Simulation summary

Q: What does r2SCAN+rVV10//rev-vdW-DF2 give for Ni(CH₂CHCH₂)₂_ad → Ni(CH₂CHCH₂)(CH₂CCH₂)_ad + H_ad on δ-Ni₂Si (100) (Ni-terminated, axes b < a < c) (remark: this method puts whole depositions too far uphill)?
A: The reaction energy with each species adsorbed separately is 0.41 eV.